Simulation summary

r2SCAN run on TeSeO6 (space group R-3), +1.2% uniaxial strain along [0001] finished: average volume per atom = 10 Å3/atom
HSE06 run on Cd2MgSSe2 (space group Cmc21) finished: average volume per atom = 27 Å3/atom
TASK run on NS2O (space group P-1) finished: computed smallest direct gap = 2.849 eV
MACE-MPA-0 (machine-learned potential) run on MnIr3 (space group Pm-3m) (remark: without LO-TO splitting) finished: highest Γ-point phonon frequency = 179 1/cm
r2SCAN run on Ag-Sc-Zr compound AgScZr2 (space group Pmm2) (remark: doubtful) finished: electron-phonon interaction constant lambda = 1.814, electron mean free path (EMFP) at 300 K = 1.745 nm
PBEsol run on Zn-Ni-Ga-Al compound ZnNiGaAl (space group P4mm) finished: formation energy per atom = -0.2 eV per atom
CAM-B3LYP run on InAl4As2Sb3 (space group Cm), +1% uniaxial strain along [010] finished: computed electronic band gap = 4.4 eV
r2SCAN+D3(BJ) run on silicon phosphide (space group R3m), at 1 GPa finished: lattice parameter along the a axis = 3.493 Å, cell length c = 22.34 Å, density ρ = 2.493 g/cm^3, average nearest-neighbor distance = 2.248 Å, shortest P–X distance (X in the first shell) = 2.248 Å, largest P–ligand distance in the first coordination shell = 2.249 Å [measured: SiP (Cmc21) at ambient pressure: density 2.4 g/cm³ (powder)]
r2SCAN run on ordered MgSn0.5Si0.5O3 (space group R3) finished: average volume per atom = 10 Å3/atom
r2SCAN+D3(BJ) run on MgNb2O6 (space group Amm2) (remark: doubtful) finished: m_h* (harmonic average over directions) = 2.464 m0
PBEsol run on L21 SnCo2Sc, -1.5% biaxial strain in the (001) plane (remark: without LO-TO splitting) finished: highest Γ-point phonon frequency = 278 1/cm
PET-MAD-S 1.6 (machine-learned potential) run on ordered Cs0.5Na2.5Bi (space group P3m1) finished: G_H = 9.03 GPa, aggregate Young's modulus Y (VRH) = 21.81 GPa, elastic stiffness constant C11 = 34.04 GPa, elastic stiffness constant C12 = 9.82 GPa, elastic stiffness constant C13 = 3.37 GPa, elastic stiffness constant C33 = 18.26 GPa
HSE06 run on YRu2Ga2C (space group P4/mmm) finished: bulk elastic modulus = 176 GPa
PBEsol run on NaCd2GaSe4 (space group I-42m) (remark: doubtful) finished: ε_s = 10
r2SCAN run on CrHfWN3 (space group P3m1), on the lattice of CrTiWN3 finished: average nearest-neighbor distance = 2.076 Å, mean Hf-site bond distance (CN = 6) = 2.237 Å
PBEsol run on Co-Al compound CoAl3 (space group Cmcm) finished: average volume per atom = 13 Å3/atom